Simulation summary

When MgCoGeO4 (Imma, no. 74) (+1% biaxial (010) strain at constant perpendicular cell length) is calculated with DFT (PBEsol), the calculated electronic band gap is 0.5 eV.
When Pt4SSe4Te3 (Cm, no. 8) is calculated with r²SCAN+rVV10, the calculated electronic band gap is 0.0 eV.